Calculated properties

Compound & Space group & Case & Method & Remark & Result \\
\hline
NO₂ & #2 & - & HSE06+D3 & - & lowest ω_opt(Γ) (< 0 if imaginary) 63.48 cm-1 \\
NiAuCu₂ & #160 & - & r2SCAN+rVV10 & - & total magnetic moment per atom 0.09 μB/atom \\
HfZr₃N & #221 & - & DFT (r2SCAN) & - & Poisson's ratio (Voigt–Reuss–Hill average) 0.269; polycrystalline longitudinal sound velocity 5.472 km/s; transverse elastic wave velocity in the polycrystal 3.079 km/s; elastic Debye temperature θD 383.2 K \\
Al₆P₂As₃Sb & #115 & - & r2SCAN+D3(BJ)-ATM+SOC & - & formation energy -0.56 eV per atom \\
Sc2InN & R-3m & - & hybrid DFT (HSE06) & - & lowest ω_opt(Γ) (< 0 if imaginary) 101.4 cm-1 \\
MgGa₄As₄Se & #160 & - & DFT (PBEsol) & without LO-TO splitting & highest optical phonon frequency at Γ 330 cm-1 \\
Ge₃Si₇ & #160 & biaxial ε∥ = -0.75%, (0001) plane & DFT (PBEsol) & - & energy difference ΔE with respect to the unstrained lattice 1.515 meV atom⁻¹; avg. in-plane stress (+ = tension) -1.576 GPa \\
Sc₆Sn₂N & #164 & - & MACE-MPA-0 (machine-learned potential) & - & lowest ω_opt(Γ) (< 0 if imaginary) 106.5 cm-1 \\